Within LAK on r²SCAN geometries, a Ga atom (bonded to 5 O at 1.89 to 1.98 Å) in a-InGaZnO₄ (cooling rate 3 K/ps) (quenched sample no. 7, free of defects) (remark: such values missed their lab check; a learned potential made the glass) is found to have a nuclear quadrupole coupling constant C_Q of ⁷¹Ga of -14.7 MHz.